## Si diffusion step along Si(0)-Si(II)-O at the Si(001)-SiO2 boundary strained by +7.0% (structure B, entry 46, 2.34 Å Si-Si bond, 150° Si-O-Si angle)
HSE06 (CP2K, on relaxed structures) results
ΔEf referenced to the same atom in the Si crystal: 3.18 eV
energy after the jump minus energy before: 0.0703 eV

## As-doped a-Ti0.50(Si,Ge)0.50/Si0.5Ge0.5 interface (sample 15, dopant on Si site 2 of the film, next to 1 Ti, 2 Ge and 2 Si)
DFT (r2SCAN) results
change in volume relative to the undoped structure: 2.92 Å³
E_res after dopant removal: 0.00053 eV
absolute residual volume change after dopant removal: 0.53 Å³

## C hopping along NH(for O)-Si⁴⁺-O at a Si(110)/SiO2 interface, model A (around 14: Si-O-Si 131° and 157°) at -2.0% strain
PET-MAD (a learned potential) results
ΔEf referenced to the same atom in the Si crystal: 3.04 eV
energy after the jump minus energy before: 1.92 eV

## Se for Ge in plane 3 (site 3, with 1 Ti, 1 Ge and 2 Si as neighbours) at a contact of amorphous Ti0.62(Si,Ge)0.38 on Si0.5Ge0.5, sample 3
r2SCAN (VASP, relaxed) results
dopant segregation energy referenced to the bulk: -2.03 eV
change in electron Schottky barrier height: -0.464 eV
change in volume relative to the undoped structure: 0.783 Å³

## Σ5(310) boundary in Mo with S segregated interstitially at both position 1 and position 2
LDA (SIESTA, on a learned potential's structure, single-ζ) results
specific GB resistivity γ: 1.726 fΩ m²

## ruthenium (10-12) grain boundary co-doped with carbon (interstitial site 2) and oxygen (tight substitutional site)
r2SCAN (CP2K, on a learned potential's structure) results
specific GB resistivity γ: 0.6342 fΩ m²

## oxygen on Zn(0001)
r2SCAN (our DFT code, four layers) results
E_ads(O) at 1/4 ML: -1.87 eV
E_ads(O) from 1/4 to 1/2 ML: -1.52 eV
adsorption energy E_ads of the O added between 1/2 and 1 ML: 1.25 eV
adsorption-induced work-function shift ΔΦ at θ = 1/4 ML: 1.4 eV
perpendicular O vibrational frequency at 1/4 ML: 432 cm⁻¹

## tin jump along Si(IV)-O-Si(IV) linkage 29 (bond angle 133°) in model G of amorphous SiO2 strained by +8.0%
PET-MAD (a learned potential) results
energy after the jump minus energy before: 0.232 eV
migration barrier: 0.609 eV

## insertion reaction of Ga(SH) with the H3Si–SnH3 σ bond
MP2 (PySCF) results
barrier to insertion: 90.67 kJ/mol
reaction energy ΔE: -72.69 kJ/mol

## a Σ13(510) grain boundary in Mo with its tight atom taken out, in a 3-fold cell
PET-MAD (a learned potential) results
per-defect segregation energy: -0.39 eV
boundary energy γ: 2.16 J m-2
GB expansion eGB: 0.272 angstrom

## a Σ3(111) grain boundary in Ir with Cl for its roomy atom, in a 2-fold cell
LDA (CP2K, on a learned potential's structure, mesh ang: 40, transmission mesh ang: 160) results
specific GB resistivity γ: 0.7085 fΩ m²

## H3Si-OH reacting with HF + CH3OH
CCSD(T) (Psi4, jul-cc-pV(D+d)Z) results
reaction barrier: 0.0030 eV
energy of reaction: -0.475 eV

## oxygen on a monolayer of Rh on Ir on Rh(111) at -2% strain
the mean of r2SCAN and BEEF-vdW results
E_ads(O) at 1/4 ML: -1.94 eV
perpendicular O vibrational frequency at 1/4 ML: 499 cm⁻¹
energy of interchanging the first and second layers of the O-covered surface: 0.21 eV/atom

## O adlayer on a monolayer Hf film on Pt(111) under an imposed strain of +7%
PET-MAD (a learned potential) results
E_ads(O) at 1/4 ML: -7.17 eV
E_ads(O) from 1/4 to 1/2 ML: -6.49 eV
adsorption energy E_ads of the O added between 1/2 and 1 ML: -6.56 eV
perpendicular O vibrational frequency at 1/4 ML: 487 cm⁻¹

## B hop along Si(II)-N-Ge (N on the O site, Ge on the Si(IV) site, SiO2/Si(001) interface, model B, across site 32, θ(Si-O-Si) = 168°, strain ε = +7.5%)
hybrid DFT (HSE06) results
energy after the jump minus energy before: -0.356 eV
migration barrier: 2.32 eV

## Se in a void on the film side of the a-Ti0.50Si0.50/Si interface (wide sample 2, site 3, coordinated by 1 Ti and 6 Si)
r2SCAN (VASP, relaxed) results
dopant segregation energy referenced to the bulk: -2.30 eV
change in electron Schottky barrier height: -0.0281 eV
change in volume relative to the undoped structure: 21.2 Å³

## atomic oxygen on the Ru(0001) surface following a 30 L O2 exposure at 450 K
kinetic Monte Carlo on the mean of r2SCAN and BEEF-vdW results
Θ(O): 0.67 ML

## boron interstitial at site 2 (1 Ti and 3 Si neighbours) in an amorphous Ti0.50Si0.50 contact layer on silicon (sample 1)
r2SCAN (VASP, relaxed) results
dopant segregation energy referenced to the bulk: -0.598 eV
change in electron Schottky barrier height: 0.0314 eV
change in volume relative to the undoped structure: 2.72 Å³

## silicon contacted by amorphous Ti0.50Si0.50 (wide sample 10) with the Si atom at site 1 of plane 1 (first neighbours: 1 Ti, 4 Si) replaced by C
HSE06 + spin-orbit coupling results
dopant segregation energy referenced to the bulk: -0.392 eV
change in electron Schottky barrier height: 0.0383 eV

## Σ17(530) grain boundary in Cu with C in hole 1 and C for its roomy atom, in a 2-fold cell
PET-MAD (a learned potential) results
per-defect segregation energy: 0.0703 eV
boundary energy γ: 0.937 J m-2
GB expansion eGB: 0.463 angstrom

## O-doped Ru (20-23) GB (interstitial positions 1 and 2 plus the small-volume substitutional position)
PET-MAD (a learned potential) results
per-defect segregation energy: -1.74 eV
boundary energy γ: -1.26 J m-2
GB expansion eGB: 0.846 angstrom

## Cs migration along O-Al-O (Al substituting for Si⁴⁺) in amorphous SiO2 (model A, around site 79, Si-O-Si angles 137° and 138°)
r2SCAN (CP2K, relaxed, mesh: 1) results
ΔEf referenced to the same atom in the Si crystal: -11.6 eV
energy after the jump minus energy before: 0.231 eV

## a (10-12) grain boundary in Ru with S in hole 1 and C in hole 3
LDA (SIESTA, on a learned potential's structure, single-ζ) results
specific GB resistivity γ: 0.8424 fΩ m²

## C-doped Ru (10-13) GB (interstitial positions 1, 2 and 3 occupied)
PET-MAD (a learned potential) results
per-defect segregation energy: -0.329 eV
boundary energy γ: -0.0861 J m-2
GB expansion eGB: 0.679 angstrom